Calculated properties

According to the study of a defect in HSE06 (with r2SCAN's lattice and size correction), a Br-for-O substitution in polar orthorhombic HfO<sub>2</sub> [Pca2<sub>1</sub>, no. 29] has a HSE06 donor ionization energy of 0.87 eV, an acceptor transition level of the defect above the valence band maximum (HSE06) of 5.21 eV and a distance of the deepest charge transition level from the closer band edge, calculated with HSE06 of 0.87 eV.
At the r2SCAN level, Ga<sub>2</sub>AlAsTe<sub>3</sub> [P1, no. 1] shows a clamped-ion permittivity ε<sub>∞</sub> computed with the r2SCAN functional of 9.41.
At the r2SCAN level, the (201) surface of Li<sub>3</sub>Cu<sub>2</sub>O<sub>4</sub> [C2/m, no. 12] shows an electron work function of 3.76 eV.
At the r2SCAN+U level, LiNiTe<sub>2</sub>O<sub>8</sub> [P-1, no. 2] shows a mass density of 5.78 g/cc.
At the HSE06 level, FeGa<sub>35</sub>N<sub>36</sub> [P3m1, no. 156] shows a calculated bandgap of 3.16 eV.
According to the study of a defect (r2SCAN+rVV10, against HSE06's band edges), Ge on As's site in Cd2SnSiAs4 [I-4] has a defect formation energy at mid-gap under the most favorable growth conditions of 0.91 eV.
According to r2SCAN+rVV10, Y<sub>3</sub>AlS<sub>6</sub> [Cmc2<sub>1</sub>, no. 36] has a net magnetic moment μ of 0.00 μB/atom.
According to r2SCAN, Ca4Rh7Bi6 [Im-3m] has a modulus of rigidity (G) of 53 GPa and an elastic modulus (E) of 134 GPa.
According to r2SCAN, TaSi [Pnma, no. 62] has a mass density of 11.46 g/cc, an energy above the convex hull of competing phases of 150 meV atom⁻¹, a cohesive energy of 6.70 eV atom⁻¹ and a D(E<sub>F</sub>) of 0.49 per eV per atom.
According to HSE06, Hf(CN<sub>2</sub>)<sub>2</sub> [Pbcn, no. 60] has an enthalpy of formation of -0.54 eV atom⁻¹.
At the r2SCAN level, the (110) surface of PbSi<sub>26</sub>C<sub>27</sub> [F-43m, no. 216] shows a specific surface energy of 3.05 J/m^2.
According to r2SCAN, Nb27N [I4/mmm] (no spin) has an enthalpy of formation of -0.10 eV atom⁻¹.
According to RPBE, the (011) surface of Pd<sub>4</sub>Ge [P-1, no. 2] has an electron work function of 4.72 eV.
According to PBEsol, RbPt5Ge2 [P4/mmm] has a modulus of rigidity (G) of 29 GPa and an elastic modulus (E) of 76 GPa.
At the r2SCAN level, Lu8CoGe3O20 [P1] shows a modulus of rigidity (G) of 55 GPa and an elastic modulus (E) of 134 GPa.
At the r2SCAN+U+rVV10 level, the (010) surface of CaMg<sub>14</sub>FeO<sub>16</sub> [Pmmm, no. 47] shows a specific surface energy of 1.10 J/m^2.
At the r2SCAN level, Ra7Co6O19 [C2/m] (remark: the magnetic order is undecided) shows a net magnetic moment μ of 0.00 μB/atom.
According to r2SCAN, LaCu<sub>2</sub>Si<sub>2</sub> [I4/mmm, no. 139] has a mean atomic volume of 17.0 Å³/atom.
According to r2SCAN, the (131) surface of GdCoGa2 [Cmmm] has a meta-GGA (r2SCAN) adsorption energy for *O of -1.91 eV.
According to band alignment in G0W0 (on r2SCAN's bands), the (010) surface of GaAl<sub>2</sub>P<sub>3</sub> [Cc, no. 9] has a G₀W₀ ionisation potential (IP) of 6.55 eV and an electron affinity χ of the lowest-energy surface from G_0W_0 of 3.97 eV.
At the r2SCAN level, K<sub>4</sub>CrO<sub>4</sub> [P-1, no. 2] shows an enthalpy of formation of -1.86 eV atom⁻¹.
According to r2SCAN, Cs<sub>2</sub>Pd<sub>2</sub>Hg [Immm, no. 71] has an enthalpy of formation of -0.13 eV atom⁻¹.
At the r2SCAN, against HSE06's band edges level, Au on Ti's site in Ti9SnO20 [C2/m] shows a donor CTL below the CB minimum of 1.75 eV, an E<sub>A</sub> − E<sub>V</sub> of 1.81 eV and a trap depth of the deepest defect level, relative to the nearest band edge of 1.69 eV.
According to r2SCAN, the (001) surface of Ag<sub>3</sub>Au<sub>4</sub> [Immm, no. 71] has a specific surface energy of 1.04 J/m^2.